Simulation summary

With r2SCAN, we obtain for La2HfO5 [Pnma] (at 300 K) a 50% thermal conductivity accumulation frequency of 46 cm⁻¹ and a 90% thermal conductivity accumulation frequency of 135 cm⁻¹. With r²SCAN+U, we obtain for apatite-type Ba$_{5}$Mn$_{3}$O$_{12}$F (remark: without LO-TO splitting) an ω$_{max}$(Γ) of 849 cm⁻¹. Calculations on MnSn(PO$_{4}$)$_{2}$ [P2$_{1}$/m, monoclinic] (at 600 K) with r²SCAN+U yield a frequency at which the normalised accumulated lattice thermal conductivity for 100 nm crystallites reaches 50% of 63 cm⁻¹ and a frequency at which the normalised accumulated lattice thermal conductivity for 100 nm crystallites reaches 90% of 190 cm⁻¹. Calculations on hole transport in Ca$_{2}$Sc$_{2}$Si$_{2}$O [I4/mmm, tetragonal] with r²SCAN+SOC (remark: The undoped crystal's own electrons and holes change the coefficient by 10 μV/K or more up to 10²⁰ per cm³ at 300 K, up to 10²⁰ at 600 K and up to 10²¹ at 900 K, and the second set's often at heavier doping and lower temperature too. Those values, of which some even have their sign reversed, hang on the overlap, and on giving electrons and holes the same relaxation time. r2SCAN can close a real gap) yield a thermoelectric power at 900 K and a carrier density of 1e+18 cm⁻³ of -5 uV/K, a thermoelectric power at 900 K and a carrier density of 1e+19 cm⁻³ of -4 uV/K, a thermoelectric power at 900 K and a carrier density of 1e+20 cm⁻³ of 3 uV/K and a thermoelectric power at 900 K and a carrier density of 1e+21 cm⁻³ of 45 uV/K. Calculations on intermetallic ScNbNi$_{2}$Sn$_{2}$ [R3m, rhombohedral] with r2SCAN yield a largest thickness-shear coupling k² of 0.8 %, a largest effective transverse piezoelectric coefficient of a clamped film of 0.47 C/m² and a maximum energy harvesting figure of merit of 0.9 GPa. Calculations on electrons in Ag3Ga(PO4)2 [C2/m] with HSE06+SOC yield a thermoelectric power at 300 K and a carrier density of 1e+18 cm⁻³ of -406 uV/K, a thermoelectric power at 300 K and a carrier density of 1e+19 cm⁻³ of -215 uV/K and a thermoelectric power at 300 K and a carrier density of 1e+20 cm⁻³ of -70 uV/K. Calculations on Cu2CrS4 [P-42m] with r²SCAN+rVV10 yield a mean on-site interatomic force constant (IFC) for Cu of 123 N/m, a mean on-site interatomic force constant (IFC) for Cr of 423 N/m and a mean on-site interatomic force constant (IFC) for S of 169 N/m. With r²SCAN+rVV10, we obtain for ScPSe2S2 [P-1] (at 600 K) an a-axis κ$_{ph}$ within one 100 nm crystallite of 1.5 W m⁻¹ K⁻¹, a lattice thermal conductivity along the b axis within a single 100 nm grain of 1.1 W m⁻¹ K⁻¹ and a c-axis lattice thermal conductivity of a single 100 nm grain of 0.37 W m⁻¹ K⁻¹.